Simulation summary

Crystal; Space group; Case; Theory; Remark; Result
Co2FeIn2Ir2Mn; P-4m2, #115; P-4m2 chemical order, 67% hetero-pairs; vdW-DF2; -; net magnetic moment 1.1 μB per atom
K2SeF2Cl4; I4/mmm; -; WC; doubtful: it includes the strain energy of another functional's geometry; formation energy -1.5 eV per atom
AlNb6Sn; Pm-3, #200; -; DFT (PBEsol); -; density of states within about 0.2 eV of the Fermi level 1.405 states/eV per atom
Mo4Se10Ta; P1, #1; at 4.5 GPa; TM; -; calculated band gap 0.0 eV
Co5FeLi2; I4/mmm, #139; -0.8% axial strain in the [100] direction; DFT (PBEsol); -; "density of states within about 0.2 eV of the Fermi level 0.956 states/eV per atom; spin polarisation near the Fermi level -63.32 %; largest spin moment on one atom 2.489 μB; energy relative to the unstrained cell 0.321 meV/atom; uniaxial stress, positive in tension -1.367 GPa"
MnMoVW; P4/nmm, #129; -; DFT (r2SCAN); -; "density of states within about 0.4 eV of the Fermi level 0.493 states/eV per atom; energy relative to the F-43m order 4.286 meV/atom"
GeNa2O4Pb; I222, #23; -; DFT (PBEsol); -; volume 14 Å³ per atom
pyrochlore Bi2O7Sn2; -; (110)-plane biaxial strain: +2%; PET-OMAD-S (machine-learned potential); -; volume 14 Å³ per atom